At the r2SCAN+U level, a neutral vacant calcium site (Va_Ca) in double perovskite Ca2FeWO6 (Ca-rich regime) shows a formation energy of 5.56 eV.